- 2H-WS2 (space group P6_3/mmc), strontium substitutional on tungsten: DD-RSH-CAM distance from the Sr atom to its nearest neighbour, S (charge 0) 2.62 Å, displacement of the Sr atom from the lattice site (charge 0) 0.27 Å, distance from the Sr atom to its nearest neighbour, S (charge -1) 2.65 Å, displacement of the Sr atom from the lattice site (charge -1) 0.02 Å
- 2H-MoS2, strontium substitutional on molybdenum: r²SCAN+rVV10 distance from the Sr atom to its nearest neighbour, S (charge 0) 2.62 Å, displacement of the Sr atom from the lattice site (charge 0) 0.33 Å, distance from the Sr atom to its nearest neighbour, S (charge -1) 2.67 Å, displacement of the Sr atom from the lattice site (charge -1) 0.02 Å